Simulation summary

* TiMnRhGe (titanium manganese rhodium germanide), (110)-cut slab, about 13 Å thick, with Sn for the outermost Ge: DFT (PBEsol) work function 4.35 eV
* intermetallic YRhZn, (10-10)-cut slab, about 12 Å thick (on the ordered crystal's own axes), with Ir for the outermost Rh: r2SCAN meta-GGA work function 3.04 eV
* (10-10) intermetallic YNi4Ga2Al surface [R-3m], 4.6 Å film: HSE06 hybrid DFT work function 4.03 eV
* Sn2Si7C [R3m], (11-20) surface, 5.8 Å film: r2SCAN meta-GGA work function 4.87 eV
* Sc5Co4Pd [P4/mmm], (110) surface, 6.5 Å film: EV93 work function 3.44 eV
* (110) intermetallic TiCu2Al surface [Fm-3m], 4.2 Å film: DFT (PBEsol) work function 4.42 eV
* (110) In2SbSe surface [P4/mmm], 11.9 Å film: DFT-LDA work function 4.64 eV
* intermetallic FeIr2Pt, (100)-cut slab, about 8 Å thick, with Co for the outermost Fe: HSE06 hybrid DFT (remark: doubtful) work function 5.20 eV
* (100) intermetallic Nb8In surface [I4/mmm], 19.7 Å film: HSE06 hybrid DFT work function 3.84 eV
* intermetallic IrNi4, (100)-cut slab, about 8 Å thick ({310} on the underlying cubic axes), with Fe for the outermost Ni: HSE06 hybrid DFT (remark: doubtful) work function 4.10 eV
* (101) intermetallic PtPd2Al surface [I4/mcm], 11.1 Å film: DFT-LDA work function 5.24 eV
* Y4PdNi [C2/c], (001) surface, 7.7 Å film: HSE06 hybrid DFT work function 3.14 eV
* (010) intermetallic NbMo5 surface [C2/m], 4.5 Å film: r2SCAN meta-GGA work function 4.40 eV
* SrAl2H2 (strontium aluminum hydride) [P-3m1], (11-20) face, 6.8 Å film: vdW-DF2 work function 3.93 eV
* intermetallic IrRh2In3, (010)-cut slab, about 13 Å thick ({110} on the underlying cubic axes), with Tl for the outermost In: r2SCAN meta-GGA work function 4.50 eV
* YAuCuSi2 (yttrium gold copper silicide) [I-4m2], (100) face, 8.1 Å film: HSEsol work function 4.12 eV
* (110) AuGeP2 surface [I-42d], 3.9 Å film: DFT (PBEsol) work function 5.12 eV
* (100) intermetallic PdZn3 surface [I4/mmm], 5.7 Å film: HSE06 hybrid DFT work function 4.26 eV
* NbPd7 [I4/mmm], (100) surface, 9.8 Å film: vdW-DF3-opt1 work function 5.08 eV
* Hf4AuZnC2 (hafnium gold zinc carbide) [P-6m2], (11-20) face, 8.1 Å film: DFT (PBEsol) work function 3.41 eV
* Ta7Ni6 [R-3m], (10-11) surface, 12.5 Å film: HSE06 hybrid DFT work function 4.32 eV
* intermetallic MnAu3, (0001)-cut slab, about 9 Å thick, with Pt for the outermost Au: DFT (PBEsol) work function 5.28 eV
* Mn2AlSi, (100) film, about 8 Å thick (on the ordered crystal's own axes), with In for the outermost Al: HSE06 hybrid DFT (remark: doubtful) work function 4.14 eV
* Ba7Sr4Ca [P-3m1], (10-10) surface, 5.8 Å film: r2SCAN meta-GGA work function 2.35 eV